Computed values

MoSSe, sheet by GGA-PBEsol (remark: doubtful) => valence band maximum below the vacuum level 6.05 eV